Q: What does MACE-MPA-0 (machine-learned potential) give for MgBeGe2P4 [C2, No. 5]?
A: The volume is 20 Å³/atom.

Task: estimate the optPBE-vdW result for a (010)-oriented surface of Ti4Mo3 [Cm, No. 8] (4.7 Å thick).
Answer: density of states within about 0.2 eV of the Fermi level 1.231 states/eV per atom

Task: estimate the r²SCAN result for a (001)-cut slab of PtCu2 (with a thickness of about 11 Å).
Answer: work function 5.3 eV

Q: What does GGA-PBEsol give for Pd_{Se}[0] in a sheet of PdSeO3 (palladium selenite) (simulation box of 40 atoms) (remark: doubtful)?
A: The electron affinity is 4.7 eV.